First-principles data

| crystal | symmetry | method | result | experiment |
|---|---|---|---|---|
| cubic manganese tin telluride (MnSn15Te16) | Im-3m | r2SCAN+rVV10 | density 6.44 g/cm³; energy above competing phases 11 meV/atom; cohesive energy 3.28 eV/atom; states at Fermi level 0.00 per eV per atom | - |
| tetragonal cesium silver oxide (CsAgO) | I4/mmm | r2SCAN | density 5.23 g/cm³; energy above competing phases -71 meV/atom; cohesive energy 3.00 eV/atom | CsAgO (KAgO type, I-4): density 5.1 g/cm³ (directly measured density) |
| MnMo17N36 | Cm | r2SCAN | density 7.18 g/cm³; energy above competing phases 82 meV/atom; cohesive energy 5.38 eV/atom | - |
| orthorhombic thallium tantalum tungsten oxide (TlTaWO6) | Ima2 | r2SCAN+rVV10 | density 7.92 g/cm³; energy above competing phases -18 meV/atom; cohesive energy 6.46 eV/atom | - |
| pyrochlore Tb2Ti2O7 | - | r2SCAN | density 6.74 g/cm³; energy above competing phases 14 meV/atom | density 6700 kg/m³ |
| Rh9Te16 | P2/m | r2SCAN+rVV10 | density 8.40 g/cm³; energy above competing phases 22 meV/atom; cohesive energy 4.14 eV/atom; states at Fermi level 0.51 per eV per atom | - |
| hexagonal hafnium lead boride (Hf2PbB) | P63/mmc | r2SCAN | density 12.42 g/cm³; energy above competing phases -35 meV/atom; cohesive energy 6.00 eV/atom; states at Fermi level 0.25 per eV per atom | - |
| BeTe | F-43m | r2SCAN+rVV10 | density 5.06 g/cm³; cohesive energy 3.66 eV/atom | density 5.09 g/cm³ (zincblende, calculated (X-ray) density), cohesive energy 661 kJ/mol (heats of formation) |
| orthorhombic La-In compound LaIn4 | Cmmm | r2SCAN | density 7.37 g/cm³; energy above competing phases 17 meV/atom; cohesive energy 3.17 eV/atom; states at Fermi level 0.40 per eV per atom | - |
| Ruddlesden–Popper NaPrTiO4 | - | r2SCAN | density 5.03 g/cm³; energy above competing phases -4 meV/atom | - |
| tetragonal NdBi2O4Cl | P4/mmm | r2SCAN | density 7.84 g/cm³; energy above competing phases -60 meV/atom | - |
| Bi7RhSb24S48 | Cm | r2SCAN+rVV10 | density 5.05 g/cm³; cohesive energy 3.30 eV/atom | - |
| cubic silver selenide (AgSe2) | Pa-3 | r2SCAN | density 6.38 g/cm³; energy above competing phases -22 meV/atom; cohesive energy 2.73 eV/atom; states at Fermi level 0.50 per eV per atom | - |
| orthorhombic Sr-Pd-In compound SrPdIn4 | Cmcm | r2SCAN+rVV10 | density 7.46 g/cm³; energy above competing phases 0 meV/atom; cohesive energy 3.39 eV/atom; states at Fermi level 0.34 per eV per atom | - |
| orthorhombic Sr-Pd compound Sr2Pd3 | Cmce | r2SCAN | density 7.01 g/cm³; energy above competing phases -6 meV/atom; cohesive energy 3.82 eV/atom; states at Fermi level 0.22 per eV per atom | - |
| cubic LiBC4N4 | P-43m | r2SCAN+rVV10 | density 1.24 g/cm³; energy above competing phases 464 meV/atom; cohesive energy 5.82 eV/atom | density 1.228 g/cm³ (cubic, calculated from X-ray cell) |
| rhombohedral Pd-Au-Ga compound Pd3AuGa4 | R3 | r2SCAN | density 10.83 g/cm³; energy above competing phases 17 meV/atom; cohesive energy 3.90 eV/atom; states at Fermi level 0.17 per eV per atom | - |
| cubic magnesium rhodium germanide (Mg2RhGe) | F-43m | r2SCAN | density 5.95 g/cm³; energy above competing phases 227 meV/atom; cohesive energy 3.48 eV/atom; states at Fermi level 0.42 per eV per atom | - |
| monoclinic hafnium zirconium nitride (Hf3ZrN) | Cm | LDA | density 11.98 g/cm³; energy above competing phases 50 meV/atom; states at Fermi level 0.44 per eV per atom | - |
| rhombohedral scandium nitride (Sc4N3) | R-3m | r2SCAN | density 3.94 g/cm³; energy above competing phases 12 meV/atom; cohesive energy 6.23 eV/atom; states at Fermi level 0.25 per eV per atom | - |
| monoclinic lanthanum zirconium oxide (La2ZrO5) | C2/c | r2SCAN | density 6.08 g/cm³; energy above competing phases 45 meV/atom; cohesive energy 7.18 eV/atom | - |
| triclinic Li6Ni9(PO4)8 | P-1 | r2SCAN+U | density 3.83 g/cm³; energy above competing phases 57 meV/atom | - |
| antifluorite Rb2Se | Fm-3m | r2SCAN+rVV10 | density 3.27 g/cm³; energy above competing phases -161 meV/atom; cohesive energy 2.72 eV/atom | density 3.22 g/cm³, cohesive energy 2.78 eV per atom (heats of formation) |
| SrIr2P2 | P3221 | r2SCAN | density 9.55 g/cm³; energy above competing phases -101 meV/atom; cohesive energy 5.59 eV/atom | - |
| orthorhombic lanthanum scandium telluride (LaSc2Te4) | Pnma | r2SCAN+rVV10 | density 5.91 g/cm³; energy above competing phases 16 meV/atom; cohesive energy 4.83 eV/atom; states at Fermi level 0.48 per eV per atom | - |
| tetragonal V-Mn-Al compound VMn2Al5 | I4/mmm | r2SCAN | density 4.37 g/cm³; energy above competing phases 31 meV/atom; cohesive energy 3.94 eV/atom; states at Fermi level 0.39 per eV per atom | - |
| trigonal Mg2SCl2 | P-3m1 | r2SCAN+rVV10 | density 2.48 g/cm³; energy above competing phases 3 meV/atom; cohesive energy 3.88 eV/atom | - |
| V3Ni | Pm-3n | r2SCAN+rVV10 | density 7.09 g/cm³; energy above competing phases -40 meV/atom; cohesive energy 5.10 eV/atom; states at Fermi level 0.98 per eV per atom | - |
| trigonal Hg4SeS3 | P3121 | r2SCAN | density 7.78 g/cm³; energy above competing phases 4 meV/atom; cohesive energy 1.90 eV/atom | - |
| monoclinic Cu2HgSnTe3Se | Cm | r2SCAN | density 6.54 g/cm³; energy above competing phases 15 meV/atom; cohesive energy 2.82 eV/atom | - |
| orthorhombic MnMoTeO6 | P21212 | r2SCAN+U+rVV10 | density 5.19 g/cm³; energy above competing phases 22 meV/atom | - |
| orthorhombic hafnium rhodium silicide (HfRhSi) | Pnma | PBEsol | density 11.13 g/cm³; energy above competing phases -64 meV/atom; states at Fermi level 0.68 per eV per atom | - |